DFT results

Formula & System & Theory & Remark & Total IR int. of their str. modes (after step, out-of-plane E-field) [km/mol] \\
\hline
α-cristobalite SiO2(101) with 4.9 single silanols per nm² & those unreacted O-H bonds that were held in place (5 per cell) around the step O-H* + Si(nPr)Cl3 → O-Si(nPr)Cl2* + HCl, 1.6 nm² cell & finite-field PBEsol & not checked against measurements; the product may have lower forms; each bond is taken as a local mode & 36 \\